We ran r2SCAN on K2RuCl4F2 [C2/m] and found that its calculated band gap is 0.92 eV.
We ran HSE06 on SrMoF6 [P312, No. 149] and found that its calculated band gap is 2.29 eV.